aqueous reaction of the OH⁻ ion with B(OH)2-OSi(OH)3 (a model cluster for borosilicate glass) that breaks the B–O bond, 1 extra explicit H2O, 1 M etchant, associative mechanism / ωB97M-V/C-PCM//B3LYP-D4 (remark: this method missed its lab check; with so few waters the separated reactants lie too high, so the etchant seems too reactive) / Gibbs energy of the reactant complex relative to the separated reactants (25 °C): -59.6 kJ/mol / Gibbs energy of the first transition state relative to the separated reactants (B-O forms and 2 H transfers, 25 °C): -13.4 kJ/mol / Gibbs energy of the intermediate relative to the separated reactants (adduct, 25 °C): -68.1 kJ/mol / Gibbs energy of the second transition state relative to the separated reactants (B-O breaks, 25 °C): -16.6 kJ/mol / Gibbs energy of the product complex relative to the separated reactants (25 °C): -65.2 kJ/mol
wet-etch step in which aqueous H2F3⁻ breaks the Si-O bond of Si(OH)2-O in a Si(OH)2O(SiH2O) ring model of strained SiO2, 3 additional explicit water molecules, 1 M etchant, associative mechanism / PBE0-D3(BJ)/SMD//B3LYP-D4 (remark: this method missed its lab check) / Gibbs energy of the reactant complex relative to the separated reactants (25 °C): 0.3 kJ/mol / Gibbs energy of the first transition state relative to the separated reactants (Si-F forms, 25 °C): 24.8 kJ/mol / Gibbs energy of the intermediate relative to the separated reactants (adduct, 25 °C): -26.6 kJ/mol / Gibbs energy of the product complex relative to the separated reactants (25 °C): -109.0 kJ/mol
neutral Ti–O bond hydrolysis in Ti(OH)3–OTi(OH)3 (TiO2 cluster model) in water, microsolvated by 6 additional waters, hydrolysis in pure water / PBE0-D3(BJ)/SMD//B3LYP-D4 (remark: this method missed its lab check; includes the metal's uptake of water; the metal may hold too few waters; forms with a further bridge, which can be much lower, were left out) / Gibbs energy of the reactant complex relative to the separated reactants (25 °C): 7.8 kJ/mol / Gibbs energy of the transition state relative to the separated reactants (Ti-O breaks, 25 °C): 42.2 kJ/mol / Gibbs energy of the product complex relative to the separated reactants (25 °C): 39.5 kJ/mol
the aqueous oxidation of the Ge-Si bond of Ge(OH)3-SiH3 (a cluster model of SiGe) by H2SO5, 3 further explicit waters, etchant at 1 mol/L, its parts already together, multistep oxidation / LC-ωPBE-D3(BJ)/SMD//B3LYP-D4 (remark: this method missed its lab check) / Gibbs energy of the reactant complex relative to the separated reactants (25 °C): 6.4 kJ/mol / Gibbs energy of the first transition state relative to the separated reactants (Si-O forms, Ge-Si breaks and 2 H transfers, 25 °C): 76.4 kJ/mol / Gibbs energy of the intermediate relative to the separated reactants (with the bond broken and nothing in its place, 25 °C): 2.1 kJ/mol / Gibbs energy of the second transition state relative to the separated reactants (Ge-O forms, O-O breaks and 2 H transfers, 25 °C): 81.1 kJ/mol / Gibbs energy of the product complex relative to the separated reactants (25 °C): -439.0 kJ/mol
water attack on the SiN_x model cluster SiF3-NHSi(NH2)3 in the aqueous phase with rupture of the Si–N bond, 3 additional explicit water molecules, pure water, associative mechanism / LC-ωPBE-D3(BJ)/SMD//B3LYP-D4 (remark: this method missed its lab check) / Gibbs energy of the reactant complex relative to the separated reactants (25 °C): 12.9 kJ/mol / Gibbs energy of the first intermediate relative to the separated reactants (adduct, 25 °C): 6.2 kJ/mol / Gibbs energy of the second intermediate relative to the separated reactants (adduct, 25 °C): -43.7 kJ/mol / Gibbs energy of the third transition state relative to the separated reactants (H transfer, 25 °C): 8.9 kJ/mol / Gibbs energy of the third intermediate relative to the separated reactants (adduct, 25 °C): -22.4 kJ/mol / Gibbs energy of the fourth transition state relative to the separated reactants (Si-N breaks and H transfer, 25 °C): -5.6 kJ/mol
wet-etch step in which aqueous F⁻ breaks the Sc-N bond of the ScN cluster model Sc(OH)F(H2O)-NHSc(OH)2(H2O), pathway with the entering group first bound to the metal, at 1 M etchant with 3 more explicit waters / LC-ωPBE-D3(BJ)/SMD//B3LYP-D4 (remark: this method missed its lab check; includes the metal's uptake of water; the metal may hold too few waters; forms with a further bridge, which can be much lower, were left out) / Gibbs energy of the reactant complex relative to the separated reactants (25 °C): -45.9 kJ/mol / Gibbs energy of the first transition state relative to the separated reactants (Sc-F forms, 25 °C): -14.7 kJ/mol / Gibbs energy of the intermediate relative to the separated reactants (with the bond whole and a new group other than water on the metal, 25 °C): -73.0 kJ/mol / Gibbs energy of the second transition state relative to the separated reactants (Sc-N breaks and H transfer, 25 °C): -24.0 kJ/mol / Gibbs energy of the product complex relative to the separated reactants (25 °C): -133.7 kJ/mol
wet-etch step in which aqueous F⁻ breaks the Zr-O bond of the ZrO2 cluster model Zr(OH)3-OZr(OH)3, no additional explicit waters, 1 M etchant, path with the incoming group binding the metal first / ωB97M-V/C-PCM//B3LYP-D4 (remark: this method missed its lab check; includes the metal's uptake of water; the metal may hold too few waters; with so few waters the separated reactants lie too high, so the etchant seems too reactive; forms with a further bridge, which can be much lower, were left out) / Gibbs energy of the reactant complex relative to the separated reactants (25 °C): -58.6 kJ/mol / Gibbs energy of the first transition state relative to the separated reactants (Zr-F forms, 25 °C): -37.0 kJ/mol / Gibbs energy of the intermediate relative to the separated reactants (with the bond whole and a new group other than water on the metal, 25 °C): -122.9 kJ/mol / Gibbs energy of the second transition state relative to the separated reactants (Zr-O breaks, 25 °C): -14.7 kJ/mol / Gibbs energy of the product complex relative to the separated reactants (25 °C): -0.1 kJ/mol
hydrolytic ring opening of the silicon nitride model cluster SiF2NH(SiH2NH)3 at the Si–N bond of SiF2-NH with H3PO4 assistance in aqueous solution, 3 additional explicit water molecules, 1 M etchant, associative mechanism / PBE0-D3(BJ)/SMD//B3LYP-D4 (remark: this method missed its lab check) / Gibbs energy of the reactant complex relative to the separated reactants (25 °C): 15.8 kJ/mol / Gibbs energy of the first transition state relative to the separated reactants (Si-O forms, 25 °C): 32.9 kJ/mol / Gibbs energy of the first intermediate relative to the separated reactants (adduct, 25 °C): 20.5 kJ/mol / Gibbs energy of the second transition state relative to the separated reactants (H transfer, 25 °C): 23.7 kJ/mol / Gibbs energy of the second intermediate relative to the separated reactants (adduct, 25 °C): 6.0 kJ/mol / Gibbs energy of the third transition state relative to the separated reactants (Si-O forms, 25 °C): 39.9 kJ/mol
the aqueous cleavage of the Ge-F bond of Ge(OH)3-F by HF, 3 further explicit waters, etchant at 1 mol/L, associative path / DLPNO-CCSD(T)/CBS//B3LYP-D4 plus ωB97M-V/SMD solvation (remark: this method missed its lab check) / Gibbs energy of the reactant complex relative to the separated reactants (25 °C): 19.6 kJ/mol / Gibbs energy of the first transition state relative to the separated reactants (Ge-F forms and H transfer, 25 °C): 36.1 kJ/mol / Gibbs energy of the intermediate relative to the separated reactants (adduct, 25 °C): 18.1 kJ/mol / Gibbs energy of the second transition state relative to the separated reactants (Ge-F breaks and H transfer, 25 °C): 34.8 kJ/mol / Gibbs energy of the product complex relative to the separated reactants (25 °C): 19.6 kJ/mol
the aqueous cleavage of the Ge-Ge bond of Ge(OH)3-GeH3 (a cluster model of germanium) by OH⁻ with N(CH3)4⁺, 3 further explicit waters, etchant at 1 mol/L, its parts already together, associative path / ωB97M-V/C-PCM//B3LYP-D4 (remark: this method missed its lab check) / Gibbs energy of the reactant complex relative to the separated reactants (25 °C): -8.6 kJ/mol / Gibbs energy of the first transition state relative to the separated reactants (Ge-O forms, 25 °C): 16.2 kJ/mol / Gibbs energy of the first intermediate relative to the separated reactants (adduct, 25 °C): -8.0 kJ/mol / Gibbs energy of the second transition state relative to the separated reactants (Ge-Ge breaks, 25 °C): 31.0 kJ/mol / Gibbs energy of the second intermediate relative to the separated reactants (with the bond broken and a new group on the center, 25 °C): 29.0 kJ/mol / Gibbs energy of the third transition state relative to the separated reactants (H transfer, 25 °C): 49.9 kJ/mol
the aqueous cleavage of the Si-O bond of Si(CH3)2(OH)-OSi(OH)3 (a cluster model of a low-k organosilicate) by HF with H3PO4, 3 further explicit waters, etchant at 1 mol/L, its parts already together, associative path / PBE0-D3(BJ)/SMD//B3LYP-D4 (remark: this method missed its lab check) / Gibbs energy of the reactant complex relative to the separated reactants (25 °C): 4.9 kJ/mol / Gibbs energy of the first transition state relative to the separated reactants (Si-F forms and 3 H transfers, 25 °C): 78.7 kJ/mol / Gibbs energy of the first intermediate relative to the separated reactants (adduct, 25 °C): 53.2 kJ/mol / Gibbs energy of the second intermediate relative to the separated reactants (adduct, 25 °C): 70.4 kJ/mol / Gibbs energy of the product complex relative to the separated reactants (25 °C): -5.2 kJ/mol
wet-etch step in which aqueous F⁻ breaks the Si-Ge bond of the SiGe cluster model SiH2(GeH3)-GeH3, 6 additional explicit water molecules, 1 M etchant, associative mechanism / ωB97M-V/C-PCM//B3LYP-D4 (remark: this method missed its lab check) / Gibbs energy of the reactant complex relative to the separated reactants (25 °C): 33.4 kJ/mol / Gibbs energy of the first transition state relative to the separated reactants (Si-F forms, 25 °C): 47.7 kJ/mol / Gibbs energy of the first intermediate relative to the separated reactants (adduct, 25 °C): 40.0 kJ/mol / Gibbs energy of the second intermediate relative to the separated reactants (with the bond broken and a new group on the center, 25 °C): 59.0 kJ/mol / Gibbs energy of the third intermediate relative to the separated reactants (with the bond broken and a new group on the center, 25 °C): 58.2 kJ/mol / Gibbs energy of the fourth transition state relative to the separated reactants (H transfer, 25 °C): 65.3 kJ/mol